According to r2SCAN with spin-orbit coupling, by independent particles and with the shift to HSE06's gap, at long wavelengths, Sr3YSbTe3 (space group P4/mmm) (gap: HSE06, wavelength: 589, thickness: 500) has a long-wavelength refractive index (IPA + SOC) of 2.95 and a static birefringence Δn (IPA, with SOC) of 0.429.